First-principles data

Cl2 Co2 O3 Te1 (space group P2_1/m, No. 11) / r2SCAN+U+rVV10 / mean phonon frequency (Co) 190 cm-1 / mean phonon frequency (Te) 183 cm-1 / mean phonon frequency (Cl) 169 cm-1 / mean phonon frequency (O) 438 cm-1
ordered CdTe0.5S0.5 (space group R3m, No. 160) / r2SCAN+rVV10 / mean phonon frequency (Cd) 97 cm-1 / mean phonon frequency (Te) 112 cm-1 / mean phonon frequency (S) 226 cm-1
Ga2 Mg2 N4 Sr1 (space group Cm, No. 8) / r²SCAN / mean phonon frequency (Sr) 124 cm-1 / mean phonon frequency (Mg) 349 cm-1 / mean phonon frequency (Ga) 226 cm-1 / mean phonon frequency (N) 495 cm-1
BaMg2Ga2N4 (space group Cm) / r²SCAN / mean phonon frequency (Ba) 105 cm-1 / mean phonon frequency (Mg) 337 cm-1 / mean phonon frequency (Ga) 220 cm-1 / mean phonon frequency (N) 482 cm-1
dilanthanum triselenide (space group Pnma, No. 62) / r2SCAN+rVV10 / mean phonon frequency (La) 110 cm-1 / mean phonon frequency (Se) 131 cm-1
F5 Rb1 Se1 (space group Pnma, No. 62) / r²SCAN / mean phonon frequency (Rb) 73 cm-1 / mean phonon frequency (Se) 258 cm-1 / mean phonon frequency (F) 282 cm-1
As1 Ca1 P1 (space group C2, No. 5) / r²SCAN / mean phonon frequency (Ca) 167 cm-1 / mean phonon frequency (As) 155 cm-1 / mean phonon frequency (P) 254 cm-1
titanic chloride (space group P2_1/c, No. 14) / r2SCAN+rVV10 / mean phonon frequency (Ti) 303 cm-1 / mean phonon frequency (Cl) 161 cm-1